First-principles data

With GGA-PBEsol, we obtain for TiNbSi4 (Amm2) a formation energy per atom of -0.6 eV per atom.

Calculations on AlIn5As2Sb4 (Pm) with PBE+D3 yield a formation energy per atom of -0.2 eV per atom.

Calculations on ordered W0.5Mo0.5Si2 (P4/mmm) with GGA-PBE (remark: doubtful: it includes the strain energy of another functional's geometry) yield a formation energy per atom of -0.4 eV per atom.

With GGA-PBE, we obtain for ordered Sn0.25Si0.75 (P3m1) a formation energy per atom of 0.2 eV per atom.

Calculations on La4N3H3 (P2/m) with GGA-PBEsol yield a formation energy per atom of -1.1 eV per atom.

Calculations on ZrGe2Si3O12 (P1) with GGA-PBEsol yield a formation energy per atom of -2.5 eV per atom.

Calculations on SrCsBr3 (Pnma) with SevenNet-l3i5 (machine-learned potential) yield a formation energy per atom of -2.1 eV per atom.

With GGA-PBE, we obtain for Au3AgIn (P3m1) a formation energy per atom of -0.1 eV per atom.